DFT results

crystal & symmetry & system & theory & result \\
\hline
TlGaSeTe & R3m, #160 & - & DFT-LDA & average DOS within approximately ±0.4 eV of the Fermi level 0.170 states/eV per atom \\
Fe₂Ni₂Co & P4/n, #85 & 2/2 superlattice & SevenNet-l3i5 (machine-learned potential) & V/N 11.3 Å^3/atom \\